[r2SCAN meta-GGA] Zr2MoCN2 [I4/mmm]: density = 7.60 g/cm³, energy above competing phases = 135 meV/atom, cohesive energy = 6.92 eV/atom, states at Fermi level = 0.31 per eV per atom
[r2SCAN meta-GGA] Ca3Sc8In3S16 [R-3m], (0001) surface: surface energy = 0.07 J/m2